Diffusion of B-site Y via B vacancies in c-BN (path: the lowest for long-range travel, charge -3) was studied in HSE06 (remark: not checked against measurements), where its ΔP_min, lowest principal value of the transition-state elastic dipole tensor less the orientational average of the ground-state one (P > 0 for expansion) equals -24.7 eV, its middle principal value of the elastic dipole difference between the transition state and the orientational average of the ground state, positive for expansion equals 4.7 eV and its largest eigenvalue of ΔP_ij = P_ij(saddle) − ⟨P_ij(ground state)⟩ averaged over orientations (positive for lattice expansion) equals 26.2 eV.
Within r2SCAN, an O atom (of a hydroxyl; neighbours Zn at 2.05 Å (which has 5 O), Zn at 2.06 Å (5 O), In at 2.21 Å (6 O); H at 0.985 Å; 0.98 Å from the defect) at interstitial H (charge -1; as a hydroxyl; nearest metals In at 2.3 Å, In at 2.5 Å, Zn at 2.5 Å, Zn at 2.6 Å and Zn at 2.7 Å) in amorphous InGaZnO_x (In/Ga/Zn molar ratio 2/1/3) (remark: such values missed their lab check; a learned potential made the glass; metals trap two of the electrons, and in HSE06 such forms are almost never as stable as charge +1) is found to have a C_Q (e²qQ/h) of ¹⁷O of -5.38 MHz and a η_Q of 0.17.
H_i in a-In-Ga-Zn-O (In:Ga:Zn = 4:1:1) (S4 (174-atom structural model)) was studied in r2SCAN + transition-state theory (remark: a learned potential made the glass; the activation energy is too high, to judge by measurements), where its log10 of the defect diffusion coefficient in cm²/s for charge state +1 at 100 °C equals -19.1.
An O atom (in C4H12O4Ti; bonded to C and Ti, and to Si of the surface) of reacted Ti(OMe)4 (turned into C4H12ClO4Ti (with Cl from the slab, on Si)) on Cl/Si(100)-(2×1) (1 ML, one Cl per dimer atom) (adsorbed at a surface density of 0.85 × 10¹⁴ per cm²) was studied in r2SCAN on r2SCAN+rVV10 geometries (remark: other products may be lower), where its atoms-in-molecules (AIM) charge on O in the ground state equals -1.39 e, its net Bader charge of the core-ionized oxygen atom, core-hole charge included equals -0.83 e and its adsorbate's uptake of Bader electrons in response to core ionisation (overstates the charge transfer) equals 0.20.
An ordered monolayer of the carboxylic acid C8H8O2 (R-COOH → RCOO* + H*, R = benzyl, H* on a surface anion) on bare wurtzite ZnO(10-10) (2.98 molecules per nm², 1 per cell) was studied in r2SCAN+rVV10 on rev-vdW-DF2 geometries (remark: this kind of calculation missed its lab check; such changes were mostly too negative), where its vacuum level shift ΔE_vac on coating, excluding band bending equals -0.78 eV.
The Ti(Hf)-V(O) complex in tetragonal HfSiO4 (space group I41/amd, no. 141) (q = -2, S = 1, approx. Cs point group) was studied in HSE06, where its summed spin population Σρ(Hf) equals 0.08 electrons, its summed spin population Σρ(O) equals 0.21 electrons, its summed spin population Σρ(Si) equals 0.06 electrons and its summed spin population Σρ(Ti) equals 1.65 electrons.
The ligand transfer Cl* + Hacac → acac* + HCl, which hands acac to a top Ga atom (originally bonded to 3 N and 2 Cl) on GaN(0001) with 3 Cl per 4 outermost Ga atoms (cell area 1.05 nm²) was studied in r2SCAN+rVV10 (remark: the polar slab has an unscreened field), where its zero-point energy change upon adsorption prior to reaction equals 0 eV.
Within RPBE, Sb_2/RuO2(110) (clean surface) (lowest-energy structure found, unreacted with the surface) (remark: the same calculation in r2SCAN+rVV10 missed its lab check; the slab's magnetism may be an artefact; a cluster changed between flat and heaped in this method) is found to have an island binding energy per atom with respect to well-separated adatoms (> 0 if bound) of 0.49 eV, a dissociation energy for loss of one atom as an isolated adatom of 0.98 eV and a mean adsorption energy per atom relative to free atoms (positive = exothermic) of 2.52 eV.
Within r2SCAN on HSE06 geometries, S on P's site next to S on P's site in zinc-blende GaP (space group F-43m) (charge +1, spin 1/2, about C2v symmetry, nucleus: P with 4 Ga at 2.35 to 2.36 Å, 9.7 Å from the atom with the most spin, mean of 4 alike) (remark: this charge is never the stable one; the isotropic part lacks core polarization) is found to have a ³¹P Fermi contact hyperfine constant of 8.59 MHz and an axial hyperfine parameter b of phosphorus-31 (with A∥ = a + 2b) of 0.20 MHz.
Mo(Al) in wurtzite AlN (overall spin moment 0 μB when the defect charge is +3, 1 μB when it is +2) was studied in HISS (remark: such values missed their lab check), where its vertical emission energy for recombination of a conduction band electron with the defect in charge state +3 equals 4.55 eV, its vertical excitation energy from the defect level to the CBM, initial charge state +2 equals 6.28 eV, its vertical PL energy, valence band hole captured by the defect at q = +2 equals 0.33 eV and its vertical hole photoionization energy of the defect in charge state +3 equals 2.07 eV.
the gas-phase electron-impact dissociative ionization LaCl3(CO) + e⁻ → CO⁺ + LaCl3 + 2e⁻ was studied in CCSD(T)//ωB97X-D3(BJ) (remark: not checked against measurements), where its thermodynamic threshold energy at 0 K equals 14.47 eV.
Within LDA on r2SCAN+rVV10 geometries, a polar Pca2_1 HfO2(001) slab between the (110) faces of two tungsten electrodes shorted together (8 cation planes thick, bcc W strained to fit the film, abrupt single-domain model, polarization counted from cubic fluorite, with 1/2 O removed and 1/2 N added for each outermost cation at its top interface, polarized away from the top interface) (remark: not checked against measurements) is found to have a top-interface n-type SBH change from its stoichiometric value of -0.07 eV.
Within RPBE, a single Ta adatom at a close-packed step of Pt(100) (remark: the same calculation in r2SCAN+rVV10 missed its lab check on metal adatoms; the adatom is metastable, as it's lower once it enters or rearranges the surface) is found to have an energy change on adsorbing a free atom at the step's foot (negative if bound) of -8.963 eV.
a free-standing (101) film of 6 cation layers cut from polar orthorhombic (Pmn21) HfO2 (indexed on a 3.4 × 5.1 × 3.8 Å cell, with 1 H2O taken up on each face per 26 Å² cell, faces named by its polarization as cut) was studied in r2SCAN+rVV10 (remark: not checked against measurements; the film left that phase as it relaxed, and what it became depends on the search), where its surface excess stress per side of the slab, parallel to the 5.09 Å cell axis (negative if compressive) equals 3.67 N/m, its excess in-plane normal force per unit width per face perpendicular to the 5.09 Å cell edge (positive in tension) equals 4.64 N/m and its absolute excess shear stress per surface along the 5.09 Å lattice vector equals 2.01 N/m.
A vanadium substitutional on Si in orthorhombic Si2N2O (space group Cmc21, no. 36) (overall spin moment 1 μB when the defect charge is 0, 2 μB when it is -1) was studied in HISS, where its offset ΔQ of the potential energy curve minima for charge states 0 and -1 equals 1.49 amu^½ Å and its ΔR_max between charge states 0 and -1 equals 0.18 Å.
thermal (plasma-free) ALD of Mo on Mo(321), Mo(C6H6)2 + O2 chemistry (doses: 10 Pa for 2 s then 100 Pa for 10 s, with 5 s purges) was studied in a mean-field microkinetic model on r2SCAN+rVV10//rev-vdW-DF2 (worse than guessing on published processes) (remark: this model missed its lab check; the growth of metal is probably false, as such processes give oxides; every site acts as a step edge in the model; the precursor already loosens a ligand as it lands; the model has no sink for the precursor's carbon, so any that stays limits growth; no sign that the precursor is stable; saturation is unsure, as dense layers rebuild the surface), where its T_max of the ALD window (temperature scan from 50 to 400 °C) equals 400 °C.
Within rev-vdW-DF2, AlI3(ads) on (Al,Sc)-terminated Al3Sc(111) with preadsorbed Al (16.4 nm⁻²) (A = 1.16 nm²) (remark: this method missed its lab check on clean surfaces; the surface itself rearranges; the layer rearranges into a lower form than its reference; an adsorbed state may be short-lived) is found to have a ΔE_ads (negative for stable adsorption) of -2.36 eV and a change in adsorption energy relative to the clean surface (positive = weaker binding) of 0.17 eV.
Within PBE0-D3(BJ)//ωB97X-D3(BJ), the product complex of the gas-phase ligand exchange Ir(acac)(cod) + TiCl4 → Ir(cod)Cl + Ti(acac)Cl3 (singlet; acac: acetylacetonate, cod: 1,5-cyclooctadiene) (remark: not checked against measurements) is found to have an enthalpy at 298 K with respect to the infinitely separated reactants of -114.0 kJ/mol.
A C atom (in C5H5; bonded to 2 H and 2 C) of reacted MgCp2 (turned into C10H10ClMg (with Cl from the slab, on Cl and Si)) on Si0.5Ge0.5(100)-2×1 with 1 ML of Cl (one on every dimer atom) (adsorbed at a surface density of 0.82 × 10¹⁴ per cm²) was studied in PBEsol ΔSCF on r2SCAN+rVV10 geometries (remark: not checked against measurements; one random arrangement of the alloy; other products may be lower), where its ΔBE(C 1s) vs. C bonded to H, 2 C and Mg in MgCp2(g) equals 0.16 eV.
Within rev-vdW-DF2, a 5-atom Co cluster on bare α-MoO3(010) (unreacted with the surface) (remark: the same calculation in r2SCAN+rVV10 missed its lab check; an atom lies within the surface; may include a change of the surface itself; the flat form isn't level) is found to have a ΔE(upright or heaped − flat-lying) of 0.37 eV.
Within HSE06 (relaxed in HSE06), hydrogen-occupied oxygen vacancy (one H) in a-In-Ga-Sn-O, metal atomic ratio In:Ga:Sn = 4:1:1 (mean value over the sites) (remark: a learned potential made the glass; not checked against measurements; the RPA puts such levels lower in energy; some of its traps are shallow in r2SCAN, and may ionise in a larger cell; leaves out sites that trap nothing; at some sites another trap is over 1 eV lower) is found to have a charge-state transition level (+/-) under the CBM of -0.87 eV and a depth of the ε(+1/-1) transition level below the CBM, after any downhill hop at each charge of -1.09 eV.
Within r2SCAN+rVV10, a short-circuited Ir(111)/Hf0.5Zr0.5O2(111)/Ir(111) capacitor with the film in the ferroelectric Pca2_1 phase (6 cation planes thick, ordered alloy, fcc Ir strained to fit the film, abrupt single-domain model, polarization counted from cubic fluorite, with 1/2 F added for each outermost cation at its top interface, polarized away from the top interface) (remark: not checked against measurements) is found to have a ratio of the out-of-plane polarization in the middle of the film to that of the bulk of 95 %.
An O atom (bonded to 2 In and 2 Ga; 3.92 Å from the defect) at an O vacancy with one H 3.4 Å away (charge -1; as H on metal; the missing O was bonded to 3 In and 1 Zn; the metals nearest to the vacant site are Ga at 1.6 Å, In at 1.7 Å, In at 2.4 Å, Zn at 3.0 Å and In at 3.6 Å) in amorphous InGaZnO_x (In/Ga/Zn molar ratio 2/1/1) was studied in r2SCAN (remark: such values missed their lab check; a learned potential made the glass; metals trap two of the electrons, and in HSE06 such forms are almost never as stable as charge +1), where its C_Q (e²qQ/h) of ¹⁷O equals -2.61 MHz and its η_Q equals 0.53.
Within HSE06 ΔSCF on r2SCAN geometries, a Ga atom (neighbours O at 1.83, 1.86 and 1.91 Å; H at 1.60 Å; nearest metal In at 2.94 Å; 1.6 Å from the defect) at an O vacancy with one H 2.0 Å away (charge -1; as H on metal; the missing O was bonded to 3 In and 1 Ga; the metals nearest to the vacant site are Ga at 1.8 Å, In at 1.8 Å, In at 2.2 Å, In at 2.4 Å and Ga at 3.8 Å) in amorphous InGaZnO_x (In/Ga/Zn molar ratio 3/2/1) (remark: not checked against measurements; a learned potential made the glass; it may ionize in a larger cell; metals trap two of the electrons, and in HSE06 such forms are almost never as stable as charge +1; without the cell's charged background, about 0.2 eV higher per unit of positive charge) is found to have a Ga 2p BE shift vs. mean Ga BE of the defect-free film of -0.42 eV.